Simulation summary

1. gas-phase unimolecular decomposition of the RuCl3(OH) cation to the RuCl3 cation and neutral OH: ωB97M-V//ωB97X-D3(BJ) (remark: not checked against measurements) 0 K dissociation energy 2.66 eV
2. Cl-terminated Si(100)-(2×1) (one Cl per dimer atom), etch step (*Si)2(*SiCl)Si• + COF2(g) → (*Si)2(*SiCl)SiF + COF(g) (the dangling bond taking F from COF2), computational cell spanning 1.18 nm² in the surface plane: RPBE//r²SCAN+rVV10 (remark: not checked against measurements) E_rxn (non-interacting products minus non-interacting reactants) -0.40 eV, energy of reaction from infinitely separated reactants to surface-bound products prior to desorption -0.37 eV, desorption energy of the gas-phase product -0.04 eV